{"compound": "the reaction CH3CH2OH* → CH3CHOH* + H* on Ru(0001)", "method": "RPBE//rev-vdW-DF2", "E_a from the adsorbed reactant [eV]": 0.83, "transition-state level on the energy profile, with the gas-phase reactant as zero [eV]": 0.80}
{"compound": "C2H2* → 2 CH* on Ir(211)", "method": "r²SCAN+rVV10//rev-vdW-DF2", "remark": "the same calculation in rev-vdW-DF2 missed its lab check", "E_a from the adsorbed reactant [eV]": 1.16, "transition-state level on the energy profile, with the gas-phase reactant as zero [eV]": -2.66}
{"compound": "NCCN* → 2 CN* on Rh(111)", "method": "rev-vdW-DF2", "remark": "this method missed its lab check", "E_a from the adsorbed reactant [eV]": 0.71}
{"compound": "decomposition of surface-bound CH3Cl to surface-bound CH3 and chlorine adatom on Mo(110)", "method": "optB88-vdW//rev-vdW-DF2", "remark": "the same calculation in rev-vdW-DF2 missed its lab check", "E_a from the adsorbed reactant [eV]": 0.23, "transition-state level on the energy profile, with the gas-phase reactant as zero [eV]": -0.47}
{"compound": "surface reaction CHNH2(ad) → NH2(ad) + CH(ad) on Si-terminated MoSi2(10-11) (hexagonal phase)", "method": "RPBE//rev-vdW-DF2", "E_a from the adsorbed reactant [eV]": 0.75}
{"compound": "AlH(N(CH3)2)* → AlH* + N(CH3)2* on Al/Co-terminated CoAl(110)", "method": "rev-vdW-DF2", "remark": "this method missed its lab check", "E_a from the adsorbed reactant [eV]": 1.24}
{"compound": "CH3CCH(a) → CH3C(a) + CH(a) on the Si-terminated (111) surface of TiSi2 with the C54 structure", "method": "optB88-vdW//rev-vdW-DF2", "remark": "the same calculation in rev-vdW-DF2 missed its lab check", "E_a from the adsorbed reactant [eV]": 1.34, "transition-state level on the energy profile, with the gas-phase reactant as zero [eV]": -0.99}
{"compound": "surface reaction Ta(cyclo[CCHCHCHCH])(CO)4(ads) → Ta(CO)4(ads) + cyclo[CCHCHCHCH](ads) on TaSi2(10-12) (Si termination)", "method": "optB88-vdW//rev-vdW-DF2", "remark": "the same calculation in rev-vdW-DF2 missed its lab check; the surface itself rearranges; the barrier may be far too high, as the path may not begin at the reactant's lowest pose", "E_a from the adsorbed reactant [eV]": 1.00}